Calculated properties

HfO2 (space group Pca21), substitutional bromine impurity at the oxygen site, Wyckoff 4a site, coordinated by 3 Hf and 1 O, mean neighbour distance 2.21 Å
functional: DD-RSH-CAM
remark: this charge state isn't settled
nearest-neighbour Br–Hf distance, charge state +1: 2.43 Å
Br off-site displacement, q = +1: 0.35 Å
nearest-neighbour Br–Hf distance, charge state -1: 2.47 Å
Br off-site displacement, q = -1: 0.32 Å
nearest-neighbour Br–Hf distance, charge state -2: 2.49 Å
Br off-site displacement, q = -2: 0.30 Å